Computed values

PBEsol run on Mg2SSe [P3m1] finished: ΔHf = -1.31 eV atom⁻¹
PBE run on D03 GaFe3 [Fm-3m], at the lattice parameters of Fe3Si finished: net magnetic moment μ = 1.44 μB/atom
LDA run on HfSi5N8 [I-4] finished: minimum optical phonon frequency ω_min at the Γ point (imaginary modes negative) = 50.23 1/cm, average high-frequency dielectric constant = 5.273, orientationally averaged refractive index in the long-wavelength limit = 2.296, birefringence Δn (ne − no) = 0.026
r2SCAN run on Ta2LiNaO6 [R3] (remark: doubtful: it includes the strain energy of another functional's geometry) finished: ΔHf = -2.93 eV atom⁻¹
PBEsol run on Zn5S3Se2 [R3m], under +1.5% shear between [11-20] and [1-100] finished: mean nearest-neighbour distance = 2.349 angstrom, distance from sulfur to the closest atom in its first coordination shell = 2.315 angstrom, longest S–X distance (X = first-shell neighbor) = 2.354 angstrom
rVV10 run on Sn2C3 [R-3m] finished: ρ = 6.072 g/cm^3, mean nearest-neighbour distance = 1.911 angstrom, lattice parameter a = 3.147 angstrom, cell parameter along the c axis = 52.33 angstrom, average distance from the Sn site to the atoms in its nearest-neighbour shell = 2.420 angstrom
MACE-MPA-0 (machine-learned potential) run on NbTa2ZrN4 [P2/m] finished: cell volume per atom = 11.3 A^3/atom
PBEsol run on SnCSi2O8 [Pm] finished: average C-site bond length (6 nearest neighbors) = 1.999 angstrom